At the rev-vdW-DF2 level, the Al-terminated NiAl(100) slab with one As atom substituted for Al in its uppermost atomic plane (remark: this method missed its lab check on pure metals; metastable, as the impurity lies lower away from the site; reference state: run without spin, though it may be magnetic) shows a segregation energy relative to the equivalent site 5.7 Å below the surface (negative if this site is favored) of -1.78 eV.
At the harmonic transition-state theory on optB88-vdW//rev-vdW-DF2 level, chd* → cyclo[CH2CHCHCHCHCH]* + H* over ruthenium (0001) precovered with 2.9 PF3 adsorbates per nm² (1.02 nm² cell, chd: 1,3-cyclohexadiene) (remark: the same calculation in rev-vdW-DF2 missed its lab check on clean surfaces' barriers; may be too fast, as any rise to the separated fragments isn't counted) shows a log10 k_fwd (s⁻¹) at 200 °C of 12.7, a log10 k_fwd (s⁻¹) at 300 °C of 12.8 and a log10 k_fwd (s⁻¹) at 400 °C of 12.8.
According to DFT (PBEsol), wurtzite GaN with 4.17% Mg and 4.17% Sn on the cation sublattice (zero external stress, single Ga44Mg2Sn2N48 SQS cell, lowest-lying free (unconstrained) switching path found, 48-f.u. cell) (remark: not checked against measurements) has a ferroelectric switching barrier of 106.6 meV per formula unit.
According to DFT (r2SCAN), Sc on the B site (ScB) in Al7BN8 in Cm (chemically ordered alloy) has a dNN(Sc–N) at q = 0 of 2.06 Å and an off-center displacement of Sc (charge state 0) of 0.18 Å.
According to BEEF-vdW on rescaled rev-vdW-DF2 geometries, migration of the F atom deeper into ScSi at its Sc-terminated (010) surface (b > a > c, F adlayer at 5.2 atoms nm⁻², 3 per cell, its weakest-bound atom from the most stable surface site to the most stable site no deeper than 2.15 Å, other adatoms left on the surface) (remark: not checked against measurements; a lower route may have been missed; the saddle leads to a state with another adatom moved) has an overall activation energy (no ZPE) of 3.10 eV.
According to r2SCAN with a full core hole, an O atom (neighbours Ga at 1.85 Å (which has 4 O), Ga at 1.91 Å (5 O), Ga at 1.95 Å (5 O)) in amorphous Ga-Zn oxide (Ga:Zn = 5:1) (defect-free, quenched sample 5, 1 eV broadening, energy scale calibrated to ZnO's measured peak) (remark: not checked against measurements; a learned potential made the glass) has a maximum cross-section σ_max of the 1st of 3 O K-edge absorption peaks of 1.51 Mb, a maximum cross-section σ_max of O K-edge absorption peak 2 of 3 of 0.65 Mb and an O K-edge absorption cross section at the 3rd of 3 peaks of 0.50 Mb.
According to r2SCAN on r2SCAN+rVV10 geometries, a surface Ti atom (bonded to 2 F and 4 O, and to N of the adsorbate; 1.3 Å below the adsorbate-free surface's top heavy atom) beside intact adsorbed pyridine on fluorinated anatase TiO2(101) surface holding 5.2 bridging and 5.2 terminal F per nm² (coverage 0.86 × 10¹⁴ cm⁻²) (remark: less sure, as electrons probably drifted into a level that the hole pulls down) has a Bader atomic charge q(Ti) in the core-hole final state, hole charge counted of 2.13 e.
At the PBEsol on HSE06 geometries level, an O vacancy neighboring a Si-on-Hf antisite (VO–SiHf) in hafnon (HfSiO4) (charge -1, spin 1/2, about C1 symmetry, nucleus: O with 2 Si at 1.66 to 1.74 Å and 1 Hf at 2.30 Å, 1.74 Å from the atom with the most spin) shows an isotropic hyperfine parameter a for ¹⁷O of -56.4 MHz, a ¹⁷O anisotropic hfi parameter (A∥ − a)/2 of -6.82 MHz, a quadrupolar coupling constant χ of oxygen-17 of -4.74 MHz and a Voronoi spin population of the atom of 0.043 electrons.